Formula & Space group & System & Theory & Electron effective mass [m_0] \\
\hline
trigonal Al1 Ga1 In2 N4 & P3m1, #156 & +1% biaxial strain in the (0001) plane, other dimensions held & MS2 & 0.09 \\